First-principles data

single H trapped at an O vacancy in amorphous Ga–Zn–O with an Ga:Zn cation ratio of 1:2, 21 sampled electron trap sites, E<sub>F</sub> at the CBM by DD-PBE0 (remark: a learned potential made the glass; not checked against measurements) => share of sites most stable in charge state -1 67 %, share of sites most stable in charge state +1 33 %
zinc-blende InAs [F-43m], Rh<sub>In</sub> by HSE06 (remark: spin-orbit coupling matters here, and is left out; less sure for a partly filled d or f shell; a lower state may be missing; this method missed its lab check) => charge-state transition level (1+/0) referenced to the VBM 0.30 eV, donor ionization energy (1+/0) 0.12 eV
a free-standing (100) film of 6 cation layers cut from cubic (fluorite, Fm-3m) CeO2, with 4 H2O taken up on each face per 29 Å² cell by one-shot HSE06 on r2SCAN+rVV10 orbitals and geometries (remark: not checked against measurements; some molecules are loosely bound and turn easily; sensitive to the arrangement of H; the k-mesh can miss a band edge) => ionisation energy I (mean of top and bottom faces) 7.89 eV
SiC (4H polytype, (0001) surface, one OH bound to each top Si), reaction O-H* + MoO2Cl2 → O-MoO2Cl* + HCl, 0.98 nm² periodic slab, gas held at 10 Pa by transition-state theory on optB88-vdW//r2SCAN+rVV10 (remark: r2SCAN+rVV10 missed its lab check on sticking probabilities; a higher saddle may lie on the way; a lower path may exist; on the hexagonally stacked one of this polytype's two terraces) => Arrhenius activation energy of the surface reaction starting from the adsorbed state at 250 °C 0.62 eV, log10 of the first-order rate constant for reaction of the adsorbed species, in s⁻¹, at 250 °C 4.3, log10 of the back-reaction rate constant in s⁻¹ at 250 °C 1.7, lg of the reactive collision probability at the surface at 250 °C -8.5
fcc Rh(111)/HfN(001)/fcc Rh(111) junction with 4 atomic layers of rock-salt HfN, stacking sequence from the bottom, 5:3:5 surface-cell match, coherency strain at most 1.9%, relative azimuthal rotation of close-packed rows between neighbours 14° then 14°, twin relationship between the leads by r2SCAN (remark: an idealized interface) => electrons lost per unit area by the lower Rh (Bader analysis, negative if gained) -5.7 e/nm², Bader charge per area on the HfN (positive = electron deficit) 11.4 e/nm², σ<sub>Bader</sub>(Rh, top) -5.7 e/nm²
oxygen vacancy (V_O) close to the interface between amorphous Al<sub>2</sub>O<sub>3</sub> and amorphous InGaZnO<sub>4</sub>, 0.4 Å into the amorphous Al2O3 from interface 2, total charge +1, reaction: H in the O vacancy → the vacancy + H on a nearby anion by r2SCAN (remark: one path at one site in one model; not checked against measurements) => activation barrier in the forward direction 1.58 eV
the aqueous cleavage of the Ga-Sb bond of Ga(OH)2(H2O)-SbH2 (a cluster model of GaSb) by HBr, 3 further explicit waters, etchant at 1 mol/L, its parts already together, direct path with no adduct by ωB97M-V/C-PCM//B3LYP-D4 (remark: this method missed its lab check; includes the metal's uptake of water; the metal may hold too few waters) => ΔG(separated reactants → reactant complex) at 25 °C -40.2 kJ/mol, Gibbs energy at 25 °C of the hydrogen-transfer transition state TS1 with respect to the infinitely separated reactants 64.9 kJ/mol, Gibbs free energy of the intermediate (bond intact, no new ligand other than water on the metal) relative to the separated reactants at 25 °C 37.2 kJ/mol, Gibbs energy of the second transition state relative to the separated reactants (Ga-Br forms and Ga-Sb breaks, 25 °C) 40.3 kJ/mol, Gibbs free energy change from the separated reactants to the product complex at 25 °C -12.3 kJ/mol
gaseous W(O)Me2, name: dimethyloxotungsten by r2SCAN-D4//ωB97X-D3(BJ) (remark: not checked against measurements) => VDE of the anion 1.01 eV
gaseous Y(MeCp), name: (methylcyclopentadienyl)yttrium by ωB97M-V//ωB97X-D3(BJ) (remark: not checked against measurements; a ground state's spin is unsure) => ionisation energy (vertical) 5.53 eV, IP_ad 5.48 eV, vertical first electron affinity 0.22 eV, EA_ad 0.30 eV
gaseous MoMeCl⁻, sextet, anion of: chloro(methyl)molybdenum by ωB97X-D3(BJ) => Mo–C distance 2.248 angstrom, Mo–Cl distance 2.491 angstrom, C–Mo–Cl valence angle 180 deg
gas-phase ion-pair formation e⁻ + MgH(tBu) → Mg(tBu)⁺ + H⁻ + e⁻ by PBE0-D3(BJ)//ωB97X-D3(BJ) (remark: not checked against measurements) => thermodynamic threshold (T = 0 K) 8.33 eV
reaction of adsorbed cyclo[C(CHCH<sub>3</sub>)CHCHCHCH] with adsorbed O to adsorbed cyclo[C(CHCH<sub>2</sub>)CHCHCHCH] and OH on Mo(110) by r2SCAN+rVV10//rev-vdW-DF2 (remark: not checked against measurements) => reaction energy with each species adsorbed separately 0.29 eV